Computed values

Q: What does DFT-r2SCAN give for an O atom (bonded to 2 In and 2 Zn; 3.89 Å from the defect) at interstitial H (charge +1; as a hydroxyl; nearest metals Ga at 2.4 Å, In at 2.7 Å, Zn at 2.9 Å, In at 2.9 Å and Zn at 3.2 Å) in reduced-density amorphous InGaZnO4 (ρ = 4.75 g cm⁻³) (remark: not checked against measurements; a learned potential made the glass; without the cell's charged background, about 0.2 eV higher per unit of positive charge; with the core hole its sign may differ)?
A: The initial-state ΔBE(O 1s) vs. the O mean in the defect-free film is 0.42 eV and the initial-state oxygen 1s core-electron binding energy minus that of the same atom without the defect is 0.23 eV.

Task: estimate the DFT-r2SCAN result for an O atom (bonded to 3 In and 1 Ga; 3.48 Å from the defect) at an O vacancy holding one H (charge +1; as H on metal; the missing O was bonded to 4 In; nearest metals In at 2.2 Å, In at 2.2 Å, In at 2.5 Å, In at 3.1 Å and Zn at 3.4 Å) in a-In–Ga–Zn–O with cation ratio In:Ga:Zn = 10:1:1 (remark: not checked against measurements; a learned potential made the glass; without the cell's charged background, about 0.2 eV higher per unit of positive charge; with the core hole its sign may differ).
Answer: initial-state ΔBE(O 1s) vs. the O mean in the defect-free film -0.20 eV and initial-state oxygen 1s core-electron binding energy minus that of the same atom without the defect 0.01 eV

Task: estimate the DFT-r2SCAN result for an O atom (bonded to 4 Zn; 3.32 Å from the defect) at an O vacancy (charge 0; the missing O was bonded to 1 Ga and 3 Zn; nearest metals Ga at 1.4 Å, Zn at 1.7 Å, Zn at 2.0 Å, Zn at 2.2 Å and In at 2.9 Å) in a-In–Ga–Zn–O with cation ratio In:Ga:Zn = 1:1:2 (remark: not checked against measurements; a learned potential made the glass; with the core hole its sign may differ).
Answer: initial-state ΔBE(O 1s) vs. the O mean in the defect-free film 0.07 eV and initial-state oxygen 1s core-electron binding energy minus that of the same atom without the defect 0.07 eV

Q: What does DFT-r2SCAN give for an O atom (bonded to 3 In and 1 Zn; 3.17 Å from the defect) at interstitial H (charge +1; as a hydroxyl; nearest metals Zn at 2.4 Å, In at 2.5 Å, Zn at 2.5 Å, In at 2.6 Å and In at 2.6 Å) in a-In–Ga–Zn–O with cation ratio In:Ga:Zn = 4:2:3 (remark: not checked against measurements; a learned potential made the glass; without the cell's charged background, about 0.2 eV higher per unit of positive charge; with the core hole its sign may differ)?
A: The initial-state ΔBE(O 1s) vs. the O mean in the defect-free film is -0.27 eV and the initial-state oxygen 1s core-electron binding energy minus that of the same atom without the defect is 0.12 eV.

Task: estimate the DFT-r2SCAN result for an O atom (neighbours Ga at 1.86 Å (which has 5 O), Zn at 1.94 Å (4 O), Ga at 2.00 Å (5 O), Zn at 2.08 Å (4 O)) in a-In–Ga–Zn–O with cation ratio In:Ga:Zn = 3:1:2 (melt-quench model no. 2, without defects) (remark: not checked against measurements; a learned potential made the glass).
Answer: initial-state ΔBE(O 1s) vs. the O mean in the defect-free film 0.42 eV

Q: What does DFT-r2SCAN give for an O atom (bonded to 2 Ga and 1 Zn; 2.72 Å from the defect) at an O vacancy holding two H (charge +2; as one H on metal and a hydroxyl; the missing O was bonded to 2 Ga and 1 Zn; nearest metals Ga at 1.7 Å, Zn at 1.9 Å, Ga at 2.5 Å, Ga at 3.1 Å and In at 3.5 Å) in a-In–Ga–Zn–O with cation ratio In:Ga:Zn = 1:3:2 (remark: not checked against measurements; a learned potential made the glass; without the cell's charged background, about 0.2 eV higher per unit of positive charge; with the core hole its sign may differ)?
A: The initial-state ΔBE(O 1s) vs. the O mean in the defect-free film is 0.22 eV and the initial-state oxygen 1s core-electron binding energy minus that of the same atom without the defect is 0.31 eV.

Task: estimate the DFT-r2SCAN result for an O atom (bonded to 4 In; 3.29 Å from the defect) at interstitial H (charge +1; as a hydroxyl; nearest metals Ga at 2.4 Å, In at 2.7 Å, In at 2.7 Å, Ga at 2.9 Å and Ga at 3.1 Å) in a-In–Ga–Zn–O with cation ratio In:Ga:Zn = 4:1:1 (remark: not checked against measurements; a learned potential made the glass; without the cell's charged background, about 0.2 eV higher per unit of positive charge; with the core hole its sign may differ).
Answer: initial-state ΔBE(O 1s) vs. the O mean in the defect-free film 0.16 eV and initial-state oxygen 1s core-electron binding energy minus that of the same atom without the defect -0.02 eV

Q: What does DFT-r2SCAN give for an O atom (bonded to 1 In and 2 Ga; 3.90 Å from the defect) at an O vacancy (charge 0; the missing O was bonded to 4 In; nearest metals In at 1.9 Å, In at 2.1 Å, In at 2.2 Å, Ga at 3.3 Å and In at 3.6 Å) in amorphous In-Ga oxide (In:Ga = 1:2) (remark: not checked against measurements; a learned potential made the glass; with the core hole its sign may differ)?
A: The initial-state ΔBE(O 1s) vs. the O mean in the defect-free film is 0.50 eV and the initial-state oxygen 1s core-electron binding energy minus that of the same atom without the defect is 0.01 eV.

Task: estimate the DFT-r2SCAN result for an O atom (bonded to 4 In; 2.99 Å from the defect) (the higher in shift of 2 such) at interstitial H (charge -1; as H on metal; nearest metals In at 2.0 Å, In at 2.0 Å, In at 2.8 Å, In at 2.9 Å and In at 3.0 Å) in a-In–Ga–Zn–O with cation ratio In:Ga:Zn = 3:1:1 (remark: not checked against measurements; a learned potential made the glass; usually not the lowest form at this charge; includes a lasting rearrangement of the glass; without the cell's charged background, about 0.2 eV higher per unit of positive charge; with the core hole its sign may differ).
Answer: initial-state ΔBE(O 1s) vs. the O mean in the defect-free film 0.03 eV and initial-state oxygen 1s core-electron binding energy minus that of the same atom without the defect 0.11 eV

Task: estimate the DFT-r2SCAN result for an O atom (bonded to 1 In and 3 Zn; 2.09 Å from the defect) at interstitial H (charge -1; as H on metal; nearest metals Ga at 1.5 Å, In at 2.3 Å, Zn at 2.5 Å, Zn at 2.5 Å and Zn at 3.1 Å) in a-In–Ga–Zn–O with cation ratio In:Ga:Zn = 1:1:4 (remark: not checked against measurements; a learned potential made the glass; usually not the lowest form at this charge; includes a lasting rearrangement of the glass; without the cell's charged background, about 0.2 eV higher per unit of positive charge; with the core hole its sign may differ).
Answer: initial-state ΔBE(O 1s) vs. the O mean in the defect-free film -0.04 eV and initial-state oxygen 1s core-electron binding energy minus that of the same atom without the defect 0.11 eV

Q: What does DFT-r2SCAN give for an O atom (bonded to 1 In and 3 Zn; 2.87 Å from the defect) at interstitial H (charge -1; as a hydroxyl; nearest metals Zn at 2.0 Å, Zn at 2.2 Å, Zn at 2.6 Å, In at 2.6 Å and Zn at 2.7 Å) in a-InZnO (In:Zn = 1:3) (remark: not checked against measurements; a learned potential made the glass; it may ionize in a larger cell; metals trap two of the electrons, and in HSE06 such forms are almost never as stable as charge +1; without the cell's charged background, about 0.2 eV higher per unit of positive charge; with the core hole its sign may differ)?
A: The initial-state ΔBE(O 1s) vs. the O mean in the defect-free film is -0.03 eV and the initial-state oxygen 1s core-electron binding energy minus that of the same atom without the defect is -0.17 eV.

Task: estimate the DFT-r2SCAN result for an O atom (bonded to 3 Ga; 3.00 Å from the defect) at interstitial H (charge +1; as a hydroxyl; nearest metals Ga at 2.4 Å, Zn at 2.5 Å, Ga at 2.7 Å, Ga at 2.8 Å and Zn at 2.8 Å) in a-GaZnO (Ga:Zn = 2:1) (remark: not checked against measurements; a learned potential made the glass; without the cell's charged background, about 0.2 eV higher per unit of positive charge; with the core hole its sign may differ).
Answer: initial-state ΔBE(O 1s) vs. the O mean in the defect-free film 0.63 eV and initial-state oxygen 1s core-electron binding energy minus that of the same atom without the defect 0.06 eV

Task: estimate the DFT-r2SCAN result for an O atom (of a hydroxyl; neighbours Zn at 1.94 Å (which has 4 O), Zn at 2.08 Å (4 O), Zn at 2.12 Å (4 O); H at 0.967 Å; 0.97 Å from the defect) at interstitial H (charge +1; as a hydroxyl; nearest metals Zn at 2.4 Å, Zn at 2.6 Å, Zn at 2.6 Å, Zn at 2.6 Å and Zn at 2.7 Å) in a-GaZnO (Ga:Zn = 1:5) (remark: not checked against measurements; a learned potential made the glass; without the cell's charged background, about 0.2 eV higher per unit of positive charge; with the core hole its sign may differ).
Answer: initial-state ΔBE(O 1s) vs. the O mean in the defect-free film 1.19 eV and initial-state oxygen 1s core-electron binding energy minus that of the same atom without the defect 1.38 eV

Task: estimate the DFT-r2SCAN result for an O atom (bonded to 2 In and 1 Ga; 2.55 Å from the defect) at interstitial H (charge -1; as a hydroxyl; nearest metals In at 2.6 Å, Ga at 2.8 Å, Ga at 2.8 Å, In at 2.9 Å and Ga at 3.0 Å) in a-InGaO (In:Ga = 3:1) (remark: not checked against measurements; a learned potential made the glass; it may ionize in a larger cell; metals trap two of the electrons, and in HSE06 such forms are almost never as stable as charge +1; without the cell's charged background, about 0.2 eV higher per unit of positive charge; with the core hole its sign may differ).
Answer: initial-state ΔBE(O 1s) vs. the O mean in the defect-free film -0.29 eV and initial-state oxygen 1s core-electron binding energy minus that of the same atom without the defect -0.20 eV

Q: What does DFT-r2SCAN give for an O atom (bonded to 2 In and 1 Zn; 3.39 Å from the defect) at an O vacancy (charge +2; the missing O was bonded to 3 In; nearest metals In at 2.5 Å, In at 2.5 Å, In at 2.5 Å, In at 3.3 Å and Zn at 3.4 Å) in a-In–Ga–Zn–O with cation ratio In:Ga:Zn = 2:1:2 (remark: not checked against measurements; a learned potential made the glass; includes a lasting rearrangement of the glass; without the cell's charged background, about 0.2 eV higher per unit of positive charge; with the core hole its sign may differ)?
A: The initial-state ΔBE(O 1s) vs. the O mean in the defect-free film is -0.62 eV and the initial-state oxygen 1s core-electron binding energy minus that of the same atom without the defect is -0.03 eV.

Task: estimate the DFT-r2SCAN result for an O atom (bonded to 3 In and 1 Zn; to 2 In and 1 Zn without the defect; 3.54 Å from the defect) at an O vacancy (charge +2; the missing O was bonded to 4 In; nearest metals In at 2.3 Å, In at 2.5 Å, In at 2.6 Å, In at 2.7 Å and Zn at 3.2 Å) in amorphous In-Zn oxide (In:Zn = 5:1) (remark: not checked against measurements; a learned potential made the glass; without the cell's charged background, about 0.2 eV higher per unit of positive charge; with the core hole its sign may differ).
Answer: initial-state ΔBE(O 1s) vs. the O mean in the defect-free film 0.02 eV and initial-state oxygen 1s core-electron binding energy minus that of the same atom without the defect 0.22 eV